Simulation summary

| Compound | Space group | Case | Functional | Remark | Result |
|---|---|---|---|---|---|
| elemental silicon (Si) | Fd-3m, #227 | K_i at the 30° Shockley partial, Burgers vector 1/6⟨112⟩, line along ⟨110⟩, glide plane (111), core structure: glide set, with its core atoms paired along the line, one defect per 15.4 Å of line | DFT-r2SCAN | this method missed its lab check | Eb to the dislocation (Eb > 0 attractive), EF − E_VBM = 0.14 eV 3.84 eV; Eb to the dislocation (Eb > 0 attractive), EF − E_VBM = 0.73 eV 3.51 eV |
| iridium (Ir) | Fm-3m, #225 | substitutional Ti on the Ir site at the 1/2⟨110⟩ 60° dislocation, b = 1/2⟨110⟩, line direction ⟨110⟩, slip plane (111), defect spacing of 8.1 Å along the line | DFT-PBEsol | the same calculation in r2SCAN missed its lab check in other metals | Eb to the dislocation, positive if attractive 0.39 eV |
| carborundum (SiC) | P6_3mc, #186 | B_Si at a 90° Si-core Shockley partial on the (0001) basal plane, 4H polytype, Burgers vector 1/3⟨1-100⟩, line along ⟨11-20⟩, glide plane (0001), core structure: glide set, with the double-period reconstruction, one defect per 12.3 Å of line | HSE06 on r²SCAN geometries | the same calculation in r2SCAN missed its lab check in Si | Eb to the dislocation (Eb > 0 attractive), EF − E_VBM = 0.6 eV 2.93 eV; Eb to the dislocation (Eb > 0 attractive), EF − E_VBM = 2.91 eV 0.60 eV |
| elemental rhodium (Rh) | Fm-3m, #225 | substitutional Al on the Rh site at the 1/2⟨110⟩ 60° dislocation, b = 1/2⟨110⟩, line direction ⟨110⟩, slip plane (111), defect spacing of 8.0 Å along the line | RPBE on PBEsol geometries | the same calculation in r2SCAN missed its lab check in other metals | Eb to the dislocation, positive if attractive 0.18 eV |
| Ge | Fd-3m | Hf on Ge's site at the 30° Shockley partial, Burgers vector 1/6⟨112⟩, line along ⟨110⟩, glide plane (111), core structure: glide set, with its core atoms paired along the line, one defect per 16.1 Å of line | HSE06 on r²SCAN geometries | the same calculation in r2SCAN missed its lab check in Si; an electronic state is unsure | Eb to the dislocation (Eb > 0 attractive), EF − E_VBM = 0.11 eV 1.11 eV; Eb to the dislocation (Eb > 0 attractive), EF − E_VBM = 0.61 eV 1.11 eV |
| gallium mononitride (GaN) | P6_3mc, #186 | Si substituting for Ga at a c-type threading screw dislocation (TSD), b = [0001], line direction [0001], lowest-energy core found, one defect every 10.4 Å along the line | DFT-r2SCAN | this method missed its lab check in Si | Eb to the dislocation (Eb > 0 attractive), EF − E_VBM = 1.02 eV 0.47 eV; Eb to the dislocation (Eb > 0 attractive), EF − E_VBM = 2.25 eV 0.76 eV |
| aluminium (Al) | Fm-3m, #225 | substitutional Ru on the Al site at the 1/2⟨110⟩ edge dislocation, b = 1/2⟨110⟩, line direction ⟨112⟩, slip plane (111), defect spacing of 9.8 Å along the line | r²SCAN on PBEsol geometries | this method missed its lab check | Eb to the dislocation, positive if attractive 0.18 eV |
| molybdenum (Mo) | Im-3m, #229 | Mn_Mo at the 71° mixed 1/2⟨111⟩ dislocation, b = 1/2⟨111⟩, line direction ⟨111⟩, slip plane (110), defect spacing of 8.1 Å along the line | DFT-PBEsol | the same calculation in r2SCAN missed its lab check in other metals | Eb to the dislocation, positive if attractive 1.04 eV |
| gallium monoarsenide (GaAs) | F-43m, #216 | C_As at the Ga core of the 90° Shockley partial dislocation, Burgers vector 1/6⟨112⟩, line along ⟨110⟩, glide plane (111), core structure: glide set, with the double-period reconstruction, one defect per 16.0 Å of line | DFT-r2SCAN | this method missed its lab check in Si; the core shifts or is rebuilt, so it depends on the defects' spacing; includes the potential of a charged line, which depends on the cell | Eb to the dislocation (Eb > 0 attractive), EF at midgap, q_core = +1, q_bulk = -1 0.29 eV; defect–dislocation interaction energy at defect charge q = -1, with attraction counted as positive 0.00 eV |
| C | Fd-3m | B on C's site at the 90° Shockley partial, Burgers vector 1/6⟨112⟩, line along ⟨110⟩, glide plane (111), core structure: glide set, with the double-period reconstruction, one defect per 10.1 Å of line | DFT-r2SCAN | this method missed its lab check in Si | defect–dislocation interaction energy at defect charge q = -1, with attraction counted as positive 0.89 eV |
| elemental ruthenium (Ru) | P6_3/mmc, #194 | Co substituting for Ru at an ⟨a⟩-type edge dislocation on the prismatic plane, b = 1/3⟨11-20⟩, ξ ∥ [0001], gliding on (1-100), periodic images of the defect 8.5 Å apart along the line | RPBE on PBEsol geometries | the same calculation in r2SCAN missed its lab check in other metals | Eb to the dislocation, positive if attractive 0.52 eV |
| wolfram (W) | Im-3m, #229 | substitutional Sb on the W site at the 1/2⟨111⟩ edge dislocation, b = 1/2⟨111⟩, line direction ⟨112⟩, slip plane (110), defect spacing of 7.7 Å along the line | DFT-PBEsol | the same calculation in r2SCAN missed its lab check | Eb to the dislocation, positive if attractive 1.79 eV |